First-principles data

When monoclinic YSc4GaN6 (space group C2) is calculated with GGA-PBE, the mean distance from Sc to its 6 nearest neighbours is 2.264 Å.